First-principles data

Calculations on Ca₃Ir(CN)₃ (0001) (P6₃/m) (Ca3Ir(CN)3-terminated, with Ca3Ir(CN)3 beneath, from the bulk band edges) with hybrid DFT (HSE06) yield an electron affinity of 2.05 eV.

With r²SCAN+rVV10, we obtain for Sr₂ScAlSe₅ (100) (Cmc2₁) (Sr₂ScAlSe₅-terminated, with Sr₂ScAlSe₅ beneath, from the bulk band edges) an electron affinity of 3.35 eV.

With hybrid DFT (HSE06), we obtain for Bi₂MnTe₄ (0001) (R3̄m) (Te-terminated, with Bi beneath, from the bulk band edges) an electron affinity of 3.90 eV.

Calculations on the (100) surface of BaSrSn (Pnma) (ending in Ba over Sr, from the bulk band edges) with hybrid DFT (HSE06) yield an electron affinity of 1.65 eV.

Calculations on the (001) surface of CuMnCrO4 (Imma) (ending in Mn2O4 over Cu, from the bulk band edges) with hybrid DFT (HSE06) yield an electron affinity of 5.62 eV.

With hybrid DFT (HSE06), we obtain for orthorhombic Bi₂SiO₅ (100) (Cmc2₁) (terminated by half a plane of O, with Bi beneath, from the bulk band edges) an electron affinity of 0.35 eV.

Calculations on Tl₄SrMn₃F₁₂ (310) (Im3̄m) (terminated by F (out of 3 F), with F beneath, from the bulk band edges) with r²SCAN+U yield an electron affinity of 2.14 eV.

With hybrid DFT (HSE06), we obtain for C₈H₁₁NO₇ (11̄0) (P1̄) (HO-terminated, with O beneath, from the bulk band edges) an electron affinity of 3.64 eV.

With hybrid DFT (HSE06), we obtain for TbRhO₃ (001) (Pnma) (terminated by 2 O, with O beneath, from the bulk band edges) (remark: 4f levels left out) an electron affinity of 3.26 eV.

With hybrid DFT (HSE06), we obtain for BaMnS₂ (010) (Cmcm) (S-terminated, with Ba beneath, from the bulk band edges) an electron affinity of 3.25 eV.

With hybrid DFT (HSE06), we obtain for the (10-11) surface of Sr7CaPt2O12 (R32) (ending in Sr over O, from the bulk band edges) an electron affinity of 0.62 eV.

With hybrid DFT (HSE06), we obtain for inverse spinel NiGa₂O₄ (100) (P4₁22) (terminated by half a plane of O, with half a plane of Ga₂O₂ and NiGa₃O₄ beneath, from the bulk band edges) an electron affinity of 4.22 eV.

Calculations on orthoferrite TmFeO₃ (100) (terminated by 2 O, with Tm beneath, from the bulk band edges) with hybrid DFT (HSE06) (remark: 4f levels left out) yield an electron affinity of 3.24 eV.

With DFT (r2SCAN), we obtain for Ag₂GeO₃ (010) (P2₁2₁2₁) (O-terminated, with O and AgGe beneath, from the bulk band edges) an electron affinity of 5.25 eV.

Calculations on tetragonal inverse spinel Mg₂SnO₄ (100) (terminated by half a plane of O, with half a plane of Mg, half a plane of O and MgSn beneath, from the bulk band edges) with DFT (r2SCAN) yield an electron affinity of 3.03 eV.

Calculations on TaO₂ (111̄) (P2₁/c) (O-terminated, with O and Ta beneath, from the bulk band edges) with DFT (r2SCAN) yield an electron affinity of 3.58 eV.